{"formula": "amorphous In-Ga-Zn oxide (In:Ga:Zn = 5:1:3)", "case": "In atom (neighbours O at 2.11, 2.16, 2.17, 2.18, 2.29 and 2.30 Å; nearest metal Zn at 3.25 Å; 5.13 Å from the defect) at an O vacancy with one H 2.3 Å away (charge 0; as H on metal; the missing O was bonded to 3 In and 1 Zn; the metals nearest to the vacant site are In at 1.9 Å, In at 2.0 Å, In at 2.7 Å, Zn at 2.7 Å and In at 3.4 Å)", "xc": "HSE06 on r2SCAN geometries", "remark": "a learned potential made the glass; the structure isn't a minimum in HSE06; this form is never the stable one in HSE06", "s-orbital spin population in the atom's PAW sphere [electrons]": 0.003, "p-orbital spin population in the atom's PAW sphere [electrons]": 0.002, "local d spin magnetization in the PAW sphere [electrons]": 0.001}
{"formula": "a-In–Ga–Zn–O with cation ratio In:Ga:Zn = 5:1:6", "case": "In atom (neighbours O at 2.09, 2.19, 2.26 and 2.30 Å; nearest metal Zn at 2.90 Å; 1.79 Å from the defect) with the most spin in its sphere at an O vacancy with one H 2.4 Å away (charge 0; as H on metal; the missing O was bonded to 2 In and 2 Zn; the metals nearest to the vacant site are In at 1.8 Å, In at 2.0 Å, In at 2.5 Å, Zn at 2.5 Å and Zn at 2.8 Å)", "xc": "HSE06 on r2SCAN geometries", "remark": "a learned potential made the glass; it may ionize in a larger cell; this form is never the stable one in HSE06", "s-orbital spin population in the atom's PAW sphere [electrons]": 0.101, "p-orbital spin population in the atom's PAW sphere [electrons]": 0.056, "local d spin magnetization in the PAW sphere [electrons]": 0.011}
{"formula": "amorphous InGaZnO4", "case": "In atom (neighbours O at 2.13, 2.14, 2.15, 2.16 and 2.25 Å; nearest metal In at 3.18 Å; 4.89 Å from the defect) at an O vacancy with one H 2.7 Å away (charge 0; as H on metal; the missing O was bonded to 1 In, 1 Ga and 1 Zn; the metals nearest to the vacant site are In at 2.0 Å, Zn at 2.1 Å, Zn at 2.3 Å, Zn at 3.1 Å and In at 3.2 Å)", "xc": "r²SCAN", "remark": "a learned potential made the glass; the structure isn't a minimum in HSE06; it may ionize in a larger cell; this form is never the stable one in HSE06", "s-orbital spin population in the atom's PAW sphere [electrons]": 0.010, "p-orbital spin population in the atom's PAW sphere [electrons]": 0.003, "local d spin magnetization in the PAW sphere [electrons]": 0.001}
{"formula": "amorphous indium gallium oxide with an atomic In:Ga ratio of 1:2", "case": "H atom (neighbours Ga at 1.56 Å (which has 3 O), Ga at 2.06 Å (4 O); nearest O at 2.38 and 2.54 Å) at an O vacancy with one H 3.7 Å away (charge 0; as H on metal; the missing O was bonded to 3 Ga; the metals nearest to the vacant site are Ga at 1.8 Å, Ga at 1.9 Å, In at 2.7 Å, Ga at 2.9 Å and Ga at 3.8 Å)", "xc": "r²SCAN", "remark": "a learned potential made the glass; this form is never the stable one in HSE06", "s-orbital spin population in the atom's PAW sphere [electrons]": 0.003}
{"formula": "amorphous indium zinc oxide with an atomic In:Zn ratio of 1:5", "case": "H atom (neighbours Zn at 1.57 Å (which has 3 O), Zn at 1.74 Å (3 O); nearest O at 2.41 and 2.48 Å) at an O vacancy with one H 2.0 Å away (charge 0; as H on metal; the missing O was bonded to 4 Zn; the metals nearest to the vacant site are Zn at 1.9 Å, Zn at 1.9 Å, Zn at 2.3 Å, Zn at 2.4 Å and Zn at 3.4 Å)", "xc": "LAK on r2SCAN geometries", "remark": "a learned potential made the glass; it may ionize in a larger cell; this form is never the stable one in HSE06", "s-orbital spin population in the atom's PAW sphere [electrons]": 0.012}
{"formula": "amorphous In-Ga-Zn oxide (In:Ga:Zn = 3:2:1)", "case": "Ga atom (neighbours O at 1.80, 1.89 and 1.90 Å; nearest metal Zn at 2.66 Å; 1.83 Å from the defect) with the most spin in its sphere at an O vacancy with one H 3.4 Å away (charge 0; as H on metal; the missing O was bonded to 1 Ga and 3 Zn; the metals nearest to the vacant site are Zn at 1.7 Å, Ga at 1.8 Å, Zn at 2.0 Å, In at 3.2 Å and Ga at 3.5 Å)", "xc": "r²SCAN", "remark": "a learned potential made the glass; this form is never the stable one in HSE06", "s-orbital spin population in the atom's PAW sphere [electrons]": 0.084, "p-orbital spin population in the atom's PAW sphere [electrons]": 0.112, "local d spin magnetization in the PAW sphere [electrons]": 0.010}
{"formula": "amorphous Ga-Zn oxide (Ga:Zn = 2:1)", "case": "O atom (neighbours Ga at 1.89 Å (which has 4 O), Ga at 1.95 Å (5 O), Ga at 1.98 Å (5 O); 3.2 Å from the defect) at an O vacancy holding one H (charge 0; as H on metal; the missing O was bonded to 2 Ga and 1 Zn; nearest metals Zn at 1.7 Å, Ga at 1.8 Å, Ga at 2.2 Å, Zn at 3.8 Å and Zn at 3.8 Å)", "xc": "LAK on r2SCAN geometries", "remark": "a learned potential made the glass; the structure isn't a minimum in HSE06; it may ionize in a larger cell; this form is never the stable one in HSE06", "s-orbital spin population in the atom's PAW sphere [electrons]": 0.009, "p-orbital spin population in the atom's PAW sphere [electrons]": 0.058}
{"formula": "amorphous In-Ga-Zn oxide (In:Ga:Zn = 1:4:1)", "case": "Ga atom (neighbours O at 1.90, 1.92, 1.97 and 2.07 Å; nearest metal In at 3.11 Å; 1.79 Å from the defect) with the most spin in its sphere at an O vacancy (charge +1; the missing O was bonded to 3 Ga; nearest metals Ga at 1.8 Å, Ga at 2.1 Å, Ga at 3.0 Å, Zn at 3.1 Å and Ga at 3.5 Å)", "xc": "r²SCAN", "remark": "a learned potential made the glass; this form is never the stable one in HSE06", "s-orbital spin population in the atom's PAW sphere [electrons]": 0.124, "p-orbital spin population in the atom's PAW sphere [electrons]": 0.105, "local d spin magnetization in the PAW sphere [electrons]": 0.005}
{"formula": "amorphous indium gallium oxide with an atomic In:Ga ratio of 1:1", "case": "In atom (neighbours O at 2.07, 2.13, 2.21, 2.23, 2.27 and 2.30 Å; nearest metal Ga at 3.02 Å; 4.58 Å from the defect) at an O vacancy with one H 3.1 Å away (charge 0; as H on metal; the missing O was bonded to 1 In and 2 Ga; the metals nearest to the vacant site are Ga at 1.9 Å, Ga at 2.2 Å, In at 2.2 Å, Ga at 2.6 Å and Ga at 3.5 Å)", "xc": "r²SCAN", "remark": "a learned potential made the glass; it may ionize in a larger cell; this form is never the stable one in HSE06", "s-orbital spin population in the atom's PAW sphere [electrons]": 0.004, "p-orbital spin population in the atom's PAW sphere [electrons]": 0.001, "local d spin magnetization in the PAW sphere [electrons]": 0.000}
{"formula": "amorphous Ga-Zn oxide (Ga:Zn = 1:5)", "case": "Ga atom (neighbours O at 1.84, 1.89 and 1.91 Å; nearest metal Ga at 2.76 Å; 1.7 Å from the defect) with the most spin in its sphere at an O vacancy (charge +1; the missing O was bonded to 1 Ga and 3 Zn; nearest metals Ga at 1.7 Å, Zn at 2.0 Å, Zn at 2.6 Å, Zn at 2.8 Å and Ga at 3.2 Å)", "xc": "LAK on r2SCAN geometries", "remark": "a learned potential made the glass; this form is never the stable one in HSE06", "s-orbital spin population in the atom's PAW sphere [electrons]": 0.106, "p-orbital spin population in the atom's PAW sphere [electrons]": 0.112, "local d spin magnetization in the PAW sphere [electrons]": 0.004}
{"formula": "amorphous gallium zinc oxide with an atomic Ga:Zn ratio of 1:1", "case": "Ga atom (neighbours O at 1.81, 1.89 and 1.89 Å; H at 1.83 Å; nearest metal Ga at 2.54 Å; 1.55 Å from the defect) at an O vacancy holding one H (charge 0; as H on metal; the missing O was bonded to 3 Ga; nearest metals Ga at 1.6 Å, Ga at 2.0 Å, Ga at 2.1 Å, Zn at 3.2 Å and Zn at 3.3 Å)", "xc": "r²SCAN", "remark": "a learned potential made the glass; it may ionize in a larger cell; this form is never the stable one in HSE06", "s-orbital spin population in the atom's PAW sphere [electrons]": 0.042, "p-orbital spin population in the atom's PAW sphere [electrons]": 0.046, "local d spin magnetization in the PAW sphere [electrons]": 0.019}
{"formula": "amorphous Ga-Zn oxide (Ga:Zn = 5:1)", "case": "Ga atom (neighbours O at 1.87, 1.89 and 1.92 Å; H at 1.81 Å; nearest metal Ga at 2.62 Å; 1.58 Å from the defect) at an O vacancy holding one H (charge 0; as H on metal; the missing O was bonded to 2 Ga and 1 Zn; nearest metals Ga at 1.6 Å, Ga at 1.9 Å, Zn at 2.3 Å, Ga at 3.0 Å and Ga at 3.3 Å)", "xc": "LAK on r2SCAN geometries", "remark": "a learned potential made the glass; this form is never the stable one in HSE06", "s-orbital spin population in the atom's PAW sphere [electrons]": 0.027, "p-orbital spin population in the atom's PAW sphere [electrons]": 0.036, "local d spin magnetization in the PAW sphere [electrons]": 0.020}
{"formula": "a-In–Ga–Zn–O with cation ratio In:Ga:Zn = 2:3:1", "case": "O atom (neighbours Ga at 1.89 Å (which has 5 O), Zn at 1.99 Å (5 O), In at 2.07 Å (3 O); 2.92 Å from the defect) at an O vacancy holding one H (charge 0; as H on metal; the missing O was bonded to 1 In and 2 Ga; nearest metals Ga at 1.8 Å, Ga at 2.0 Å, In at 2.5 Å, In at 2.6 Å and Ga at 3.5 Å)", "xc": "LAK on r2SCAN geometries", "remark": "a learned potential made the glass; it may ionize in a larger cell; this form is never the stable one in HSE06", "s-orbital spin population in the atom's PAW sphere [electrons]": 0.007, "p-orbital spin population in the atom's PAW sphere [electrons]": 0.035}
{"formula": "a-In–Ga–Zn–O with cation ratio In:Ga:Zn = 1:3:2", "case": "O atom (neighbours Ga at 1.81 Å (which has 4 O), Ga at 1.82 Å (3 O); 3.04 Å from the defect) at an O vacancy with one H 3.6 Å away (charge 0; as H on metal; the missing O was bonded to 1 Ga and 3 Zn; the metals nearest to the vacant site are Zn at 1.4 Å, Ga at 1.8 Å, Ga at 3.2 Å, Zn at 3.4 Å and Ga at 3.6 Å)", "xc": "r²SCAN", "remark": "a learned potential made the glass; this form is never the stable one in HSE06", "s-orbital spin population in the atom's PAW sphere [electrons]": 0.002, "p-orbital spin population in the atom's PAW sphere [electrons]": 0.050}
{"formula": "amorphous In-Ga oxide (In:Ga = 1:5)", "case": "Ga atom (neighbours O at 1.81, 1.87, 1.88 and 1.89 Å; nearest metal Ga at 2.95 Å; 4.23 Å from the defect) at an O vacancy holding one H (charge 0; as H on metal; the missing O was bonded to 3 Ga; nearest metals Ga at 1.8 Å, Ga at 2.1 Å, Ga at 2.1 Å, In at 3.2 Å and Ga at 3.4 Å)", "xc": "r²SCAN", "remark": "a learned potential made the glass; it may ionize in a larger cell; this form is never the stable one in HSE06", "s-orbital spin population in the atom's PAW sphere [electrons]": 0.005, "p-orbital spin population in the atom's PAW sphere [electrons]": 0.003, "local d spin magnetization in the PAW sphere [electrons]": 0.000}
{"formula": "amorphous In-Zn oxide (In:Zn = 5:1)", "case": "In atom (neighbours O at 2.03, 2.04, 2.04 and 2.08 Å; H at 2.20 Å; nearest metal Zn at 3.08 Å; 2.2 Å from the defect) at interstitial H (charge 0; as H on metal; nearest metals Zn at 1.8 Å, In at 2.2 Å, In at 2.8 Å, In at 3.0 Å and Zn at 3.1 Å)", "xc": "r²SCAN", "remark": "a learned potential made the glass; the structure isn't a minimum in HSE06; this form is never the stable one in HSE06", "s-orbital spin population in the atom's PAW sphere [electrons]": -0.008, "p-orbital spin population in the atom's PAW sphere [electrons]": -0.009, "local d spin magnetization in the PAW sphere [electrons]": 0.006}
{"formula": "amorphous In-Ga-Zn oxide (In:Ga:Zn = 1:1:2)", "case": "O atom (neighbours Ga at 1.81 Å (which has 4 O), Zn at 1.95 Å (4 O), In at 2.06 Å (4 O); 2.77 Å from the defect) at an O vacancy with one H 3.1 Å away (charge 0; as H on metal; the missing O was bonded to 2 Ga and 1 Zn; the metals nearest to the vacant site are In at 1.9 Å, Zn at 2.2 Å, Ga at 2.7 Å, In at 3.0 Å and Ga at 3.1 Å)", "xc": "HSE06 on r2SCAN geometries", "remark": "a learned potential made the glass; it may ionize in a larger cell; this form is never the stable one in HSE06", "s-orbital spin population in the atom's PAW sphere [electrons]": 0.008, "p-orbital spin population in the atom's PAW sphere [electrons]": 0.070}
{"formula": "a-In–Ga–Zn–O with cation ratio In:Ga:Zn = 2:1:1", "case": "In atom (neighbours O at 2.06 and 2.10 Å; H at 2.04 Å; nearest metal Zn at 3.03 Å; 2.04 Å from the defect) with the most spin in its sphere at an O vacancy holding one H (charge 0; as H on metal; the missing O was bonded to 1 In, 1 Ga and 1 Zn; nearest metals Ga at 1.7 Å, Zn at 1.9 Å, In at 2.5 Å, In at 3.7 Å and In at 3.9 Å)", "xc": "r²SCAN", "remark": "a learned potential made the glass; it may ionize in a larger cell; this form is never the stable one in HSE06", "s-orbital spin population in the atom's PAW sphere [electrons]": 0.223, "p-orbital spin population in the atom's PAW sphere [electrons]": 0.087, "local d spin magnetization in the PAW sphere [electrons]": -0.005}
{"formula": "a-In–Ga–Zn–O with cation ratio In:Ga:Zn = 1:2:1", "case": "O atom (neighbours Ga at 1.85 Å (which has 4 O), Ga at 2.03 Å (5 O), In at 2.21 Å (4 O); 3.55 Å from the defect) at an O vacancy with one H 3.4 Å away (charge 0; as H on metal; the missing O was bonded to 1 In, 2 Ga and 1 Zn; the metals nearest to the vacant site are In at 1.8 Å, Zn at 2.0 Å, Ga at 2.5 Å, Ga at 3.2 Å and Ga at 3.3 Å)", "xc": "r²SCAN", "remark": "a learned potential made the glass; this form is never the stable one in HSE06", "s-orbital spin population in the atom's PAW sphere [electrons]": 0.004, "p-orbital spin population in the atom's PAW sphere [electrons]": 0.054}
{"formula": "amorphous indium zinc oxide with an atomic In:Zn ratio of 1:3", "case": "Zn atom (neighbours O at 1.93 and 1.93 Å; H at 1.66 Å; nearest metal Zn at 2.58 Å; 1.64 Å from the defect) at an O vacancy holding one H (charge 0; as H on metal; the missing O was bonded to 1 In and 3 Zn; nearest metals Zn at 1.6 Å, In at 2.1 Å, Zn at 2.1 Å, Zn at 2.1 Å and Zn at 3.1 Å)", "xc": "r²SCAN", "remark": "a learned potential made the glass; it may ionize in a larger cell; this form is never the stable one in HSE06", "s-orbital spin population in the atom's PAW sphere [electrons]": 0.023, "p-orbital spin population in the atom's PAW sphere [electrons]": 0.041, "local d spin magnetization in the PAW sphere [electrons]": 0.013}
{"formula": "amorphous In-Ga-Zn oxide (In:Ga:Zn = 1:1:4)", "case": "O atom (neighbours Zn at 1.88 Å (which has 4 O), In at 2.06 Å (3 O), In at 2.14 Å (5 O); 2.91 Å from the defect) at an O vacancy with one H 3.6 Å away (charge 0; as H on metal; the missing O was bonded to 2 In and 2 Zn; the metals nearest to the vacant site are In at 1.9 Å, In at 2.2 Å, Zn at 2.3 Å, Zn at 2.5 Å and In at 3.5 Å)", "xc": "r²SCAN", "remark": "a learned potential made the glass; it may ionize in a larger cell; this form is never the stable one in HSE06", "s-orbital spin population in the atom's PAW sphere [electrons]": 0.007, "p-orbital spin population in the atom's PAW sphere [electrons]": 0.061}
{"formula": "amorphous Ga2O3", "case": "H atom (neighbours Ga at 1.55 Å (which has 4 O); nearest O at 2.52 and 2.56 Å) at an O vacancy with one H 3.0 Å away (charge 0; as H on metal; the missing O was bonded to 3 Ga; the metals nearest to the vacant site are Ga at 1.2 Å, Ga at 1.8 Å, Ga at 2.5 Å, Ga at 3.1 Å and Ga at 3.2 Å)", "xc": "LAK on r2SCAN geometries", "remark": "a learned potential made the glass; this form is never the stable one in HSE06", "s-orbital spin population in the atom's PAW sphere [electrons]": 0.004}
{"formula": "a-In–Ga–Zn–O with cation ratio In:Ga:Zn = 2:1:3", "case": "In atom (neighbours O at 2.03, 2.10, 2.30 and 2.44 Å; nearest metal In at 2.99 Å; 1.72 Å from the defect) with the most spin in its sphere at an O vacancy with one H 2.1 Å away (charge 0; as H on metal; the missing O was bonded to 2 In, 1 Ga and 1 Zn; the metals nearest to the vacant site are In at 1.7 Å, In at 1.8 Å, Ga at 2.5 Å, Zn at 2.6 Å and Zn at 3.2 Å)", "xc": "LAK on r2SCAN geometries", "remark": "a learned potential made the glass; this form is never the stable one in HSE06", "s-orbital spin population in the atom's PAW sphere [electrons]": 0.075, "p-orbital spin population in the atom's PAW sphere [electrons]": 0.097, "local d spin magnetization in the PAW sphere [electrons]": 0.010}
{"formula": "amorphous indium zinc oxide with an atomic In:Zn ratio of 2:1", "case": "In atom (neighbours O at 2.10, 2.11, 2.21, 2.25 and 2.35 Å; nearest metal Zn at 3.09 Å; 2.03 Å from the defect) at an O vacancy with one H 3.6 Å away (charge 0; as H on metal; the missing O was bonded to 3 In; the metals nearest to the vacant site are In at 2.0 Å, In at 2.0 Å, In at 2.7 Å, In at 3.4 Å and In at 3.5 Å)", "xc": "LAK on r2SCAN geometries", "remark": "a learned potential made the glass; it may ionize in a larger cell; this form is never the stable one in HSE06", "s-orbital spin population in the atom's PAW sphere [electrons]": 0.023, "p-orbital spin population in the atom's PAW sphere [electrons]": 0.021, "local d spin magnetization in the PAW sphere [electrons]": 0.007}